Calculated properties

At the HSE06 ΔSCF on r²SCAN+rVV10 geometries level, a C atom (in a molecule with no bond to the surface; bonded to 3 H and C; 1.5 Å above the adsorbate-free surface's top heavy atom) of intact adsorbed (3-aminopropyl)triethoxysilane on CH3-functionalized a-SiO2 with 4.1 Si-CH3 sites per nm² (adsorption density 0.69 nm⁻²) (remark: not checked against measurements; one small patch, and a learned potential made the glass) shows a core-level C 1s binding-energy shift (relative to C bonded to 3 H and C in gaseous APTES) of -0.88 eV.
According to r²SCAN ΔSCF on r²SCAN+rVV10 geometries, a C atom (in C6H19AlN3; bonded to 3 H and N; C-N 1.45 Å; one of 4 alike) of reacted Al(NMe2)3 (turned into C6H19AlN3 (with H from the slab, on Si)) on H–Si(100)(2×1) with one Si–H bond per dimer atom (adsorption density 0.85 nm⁻²) (remark: not checked against measurements; other products may be lower) has a core-level C 1s binding-energy shift (relative to C bonded to 3 H and N in gaseous Al(NMe2)3) of -0.86 eV, an initial-state part of the C 1s shift (relative to C bonded to 3 H and N in gaseous Al(NMe2)3) of 0.35 eV and a final-state (screening) part of the C 1s shift (relative to C bonded to 3 H and N in gaseous Al(NMe2)3) of -1.21 eV.
According to PBEsol ΔSCF on r²SCAN+rVV10 geometries, a C atom (bonded to 3 H and C) of intact adsorbed BuOH on clean (0001) surface of ruthenium (adsorption density 0.99 nm⁻²) (remark: not checked against measurements) has a core-level C 1s binding-energy shift (relative to C bonded to 3 H and C in gaseous BuOH, after adding the adsorbate-free surface's work function) of -0.98 eV.
At the r²SCAN ΔSCF on r²SCAN+rVV10 geometries level, a C atom (bonded to 3 H and N; one of 4 alike) of intact adsorbed Hf(NEtMe)4 on clean (-111) face of HfO2 in the monoclinic phase (adsorption density 0.76 nm⁻²) (remark: not checked against measurements) shows a core-level C 1s binding-energy shift (relative to C bonded to 3 H and N in gaseous Hf(NEtMe)4) of -0.67 eV, an initial-state part of the C 1s shift (relative to C bonded to 3 H and N in gaseous Hf(NEtMe)4) of 0.48 eV and a final-state (screening) part of the C 1s shift (relative to C bonded to 3 H and N in gaseous Hf(NEtMe)4) of -1.15 eV.
According to PBEsol ΔSCF on r²SCAN+rVV10 geometries, a C atom (in C4H12NSi; bonded to 3 H and C; one of 2 alike) of the adsorbed product of the step O-H* + SiH2(NEt2)2 → O-SiH2(NEt2)* + HNEt2 on (0001)-oriented α-Al2O3 with its surface hydroxylated to 15.3 bridging OH per nm² (adsorption density 0.73 nm⁻²) (remark: not checked against measurements; the product may have lower forms) has a core-level C 1s binding-energy shift (relative to C bonded to 3 H and C in gaseous SiH2(NEt2)2) of -0.85 eV.
At the PBEsol ΔSCF on r²SCAN+rVV10 geometries level, a C atom (bonded to H and 2 C; C-C 1.39 to 1.46 Å) of intact adsorbed MgCp2 on (110) surface of molybdenum with a 2×1 superstructure of oxygen in threefold hollows at half-monolayer coverage (adsorption density 0.89 nm⁻²) (remark: not checked against measurements; partly dissociated, with a bond stretched by over 18%) shows a core-level C 1s binding-energy shift (relative to C bonded to H, 2 C and Mg in gaseous MgCp2, after adding the adsorbate-free surface's work function) of -0.91 eV.